CuNiHf [I4mm] by r2SCAN meta-GGA => principal component of the electric field gradient at the hafnium site 5.23 ×10²¹ V/m², asymmetry parameter of the electric field gradient at Hf 0.00, Hf quadrupolar coupling constant C_Q (absolute value) 426 MHz, highest ν_NQR(Hf) 91.3 MHz, principal component of the electric field gradient at the nickel site -2.69 ×10²¹ V/m², asymmetry parameter of the electric field gradient at Ni 0.00
BaLa2Te5O14 [C2/c] by r2SCAN meta-GGA => principal component of the electric field gradient at the barium site -10.3 ×10²¹ V/m², asymmetry parameter of the electric field gradient at Ba 0.62, Ba quadrupolar coupling constant C_Q (absolute value) 58.8 MHz, highest ν_NQR(Ba) 31.2 MHz, principal component of the electric field gradient at the lanthanum site 4.19 ×10²¹ V/m², asymmetry parameter of the electric field gradient at La 0.96
Ni5V(PO4)6 [R3] by r2SCAN+U => principal component of the electric field gradient at the vanadium site 0.34 ×10²¹ V/m², asymmetry parameter of the electric field gradient at V 0.00, V quadrupolar coupling constant C_Q (absolute value) 0.428 MHz, highest ν_NQR(V) 0.092 MHz
HfCuTlTe2Se [Cmcm] by r2SCAN+rVV10 => principal component of the electric field gradient at the thallium site -6.09 ×10²¹ V/m², asymmetry parameter of the electric field gradient at Tl 0.33, principal component of the electric field gradient at the copper site 1.93 ×10²¹ V/m², asymmetry parameter of the electric field gradient at Cu 0.47, Cu quadrupolar coupling constant C_Q (absolute value) 10.3 MHz, highest ν_NQR(Cu) 5.33 MHz
Ti3SiC [Cmcm] by r2SCAN meta-GGA => principal component of the electric field gradient at the silicon site 3.36 ×10²¹ V/m², asymmetry parameter of the electric field gradient at Si 0.54, principal component of the electric field gradient at the carbon site 0.09 ×10²¹ V/m², asymmetry parameter of the electric field gradient at C 0.62
GaZn2Pt2Ti [Pmc2_1] by r2SCAN meta-GGA => principal component of the electric field gradient at the titanium site 1.82 ×10²¹ V/m², asymmetry parameter of the electric field gradient at Ti 0.30, Ti quadrupolar coupling constant C_Q (absolute value) 10.9 MHz, highest ν_NQR(Ti) 2.31 MHz, principal component of the electric field gradient at the gallium site 7.25 ×10²¹ V/m², asymmetry parameter of the electric field gradient at Ga 0.01
ScCd3Rb2F12 [R-3m] by r2SCAN meta-GGA => principal component of the electric field gradient at the rubidium site 0.96 ×10²¹ V/m², asymmetry parameter of the electric field gradient at Rb 0.00, Rb quadrupolar coupling constant C_Q (absolute value) 3.10 MHz, highest ν_NQR(Rb) 1.55 MHz, principal component of the electric field gradient at the cadmium site 5.14 ×10²¹ V/m², asymmetry parameter of the electric field gradient at Cd 0.30
BaCaCuTe3 [Cmcm] by r2SCAN+rVV10 => principal component of the electric field gradient at the barium site -3.10 ×10²¹ V/m², asymmetry parameter of the electric field gradient at Ba 0.71, Ba quadrupolar coupling constant C_Q (absolute value) 17.7 MHz, highest ν_NQR(Ba) 9.56 MHz, principal component of the electric field gradient at the calcium site -0.36 ×10²¹ V/m², asymmetry parameter of the electric field gradient at Ca 0.36
Al7Ca [Fm-3m] by r2SCAN meta-GGA => principal component of the electric field gradient at the calcium site 0.00 ×10²¹ V/m²
Ga2Pd5Y [I4/mmm] by r2SCAN meta-GGA => principal component of the electric field gradient at the yttrium site -1.84 ×10²¹ V/m², asymmetry parameter of the electric field gradient at Y 0.00, principal component of the electric field gradient at the gallium site -3.42 ×10²¹ V/m², asymmetry parameter of the electric field gradient at Ga 0.00, Ga quadrupolar coupling constant C_Q (absolute value) 14.2 MHz, highest ν_NQR(Ga) 7.08 MHz
TlSi3As3 [Pbam] by r2SCAN+rVV10 => principal component of the electric field gradient at the thallium site 11.8 ×10²¹ V/m², asymmetry parameter of the electric field gradient at Tl 0.37
BiPd3Sr2Sb4 [P-4m2] by r2SCAN+rVV10 => principal component of the electric field gradient at the strontium site 3.13 ×10²¹ V/m², asymmetry parameter of the electric field gradient at Sr 0.07, Sr quadrupolar coupling constant C_Q (absolute value) 23.1 MHz, highest ν_NQR(Sr) 3.85 MHz, principal component of the electric field gradient at the bismuth site -17.8 ×10²¹ V/m², asymmetry parameter of the electric field gradient at Bi 0.00
Cu3Ba3Si2 [R-3m] by r2SCAN meta-GGA => principal component of the electric field gradient at the copper site -6.68 ×10²¹ V/m², asymmetry parameter of the electric field gradient at Cu 0.17, Cu quadrupolar coupling constant C_Q (absolute value) 35.6 MHz, highest ν_NQR(Cu) 17.9 MHz, principal component of the electric field gradient at the silicon site -0.08 ×10²¹ V/m², asymmetry parameter of the electric field gradient at Si 0.00
La5As4Se [Immm] by r2SCAN+rVV10 => principal component of the electric field gradient at the selenium site 1.48 ×10²¹ V/m², asymmetry parameter of the electric field gradient at Se 0.96
ZnAu3Cu4 [Immm] by r2SCAN meta-GGA => principal component of the electric field gradient at the zinc site -1.19 ×10²¹ V/m², asymmetry parameter of the electric field gradient at Zn 0.80, Zn quadrupolar coupling constant C_Q (absolute value) 3.50 MHz, highest ν_NQR(Zn) 0.957 MHz
ZrAg2Rb2Se4 [C222] by r2SCAN+rVV10 => principal component of the electric field gradient at the rubidium site -1.42 ×10²¹ V/m², asymmetry parameter of the electric field gradient at Rb 0.90, Rb quadrupolar coupling constant C_Q (absolute value) 4.59 MHz, highest ν_NQR(Rb) 2.59 MHz, principal component of the electric field gradient at the zirconium site -0.28 ×10²¹ V/m², asymmetry parameter of the electric field gradient at Zr 0.47
InBrCl4 [C2/c] by r2SCAN+rVV10 => principal component of the electric field gradient at the indium site -1.97 ×10²¹ V/m², asymmetry parameter of the electric field gradient at In 0.30, In quadrupolar coupling constant C_Q (absolute value) 36.8 MHz, highest ν_NQR(In) 6.08 MHz, principal component of the electric field gradient at the bromine site 131 ×10²¹ V/m², asymmetry parameter of the electric field gradient at Br 0.01
Ga2Ni2Zr [P4/nmm] by r2SCAN meta-GGA => principal component of the electric field gradient at the zirconium site 5.88 ×10²¹ V/m², asymmetry parameter of the electric field gradient at Zr 0.00, Zr quadrupolar coupling constant C_Q (absolute value) 25.0 MHz, highest ν_NQR(Zr) 7.51 MHz
KCN5O3 [P2/c] by r2SCAN meta-GGA => principal component of the electric field gradient at the carbon site 1.37 ×10²¹ V/m², asymmetry parameter of the electric field gradient at C 0.18
LaPS [Pnma] by r2SCAN meta-GGA => principal component of the electric field gradient at the sulfur site 1.34 ×10²¹ V/m², asymmetry parameter of the electric field gradient at S 0.69, S quadrupolar coupling constant C_Q (absolute value) 2.26 MHz, highest ν_NQR(S) 1.21 MHz
MnZr3Hf3Sb2 [P-62m] by r2SCAN meta-GGA => principal component of the electric field gradient at the hafnium site -3.84 ×10²¹ V/m², asymmetry parameter of the electric field gradient at Hf 0.20, Hf quadrupolar coupling constant C_Q (absolute value) 313 MHz, highest ν_NQR(Hf) 66.8 MHz, principal component of the electric field gradient at the zirconium site -6.63 ×10²¹ V/m², asymmetry parameter of the electric field gradient at Zr 0.63
Ag2Y2GeSi [P-6m2] by r2SCAN meta-GGA => principal component of the electric field gradient at the yttrium site -0.83 ×10²¹ V/m², asymmetry parameter of the electric field gradient at Y 0.00, principal component of the electric field gradient at the germanium site -1.32 ×10²¹ V/m², asymmetry parameter of the electric field gradient at Ge 0.00, Ge quadrupolar coupling constant C_Q (absolute value) 6.27 MHz, highest ν_NQR(Ge) 1.05 MHz
Sn4SrTe6 [P1] by r2SCAN+rVV10 => principal component of the electric field gradient at the strontium site 4.23 ×10²¹ V/m², asymmetry parameter of the electric field gradient at Sr 0.43, Sr quadrupolar coupling constant C_Q (absolute value) 31.2 MHz, highest ν_NQR(Sr) 5.13 MHz
CuZnAs2O7 [P21/c] by r2SCAN+U => principal component of the electric field gradient at the copper site -18.8 ×10²¹ V/m², asymmetry parameter of the electric field gradient at Cu 0.60, Cu quadrupolar coupling constant C_Q (absolute value) 100 MHz, highest ν_NQR(Cu) 53.0 MHz, principal component of the electric field gradient at the zinc site 4.46 ×10²¹ V/m², asymmetry parameter of the electric field gradient at Zn 0.27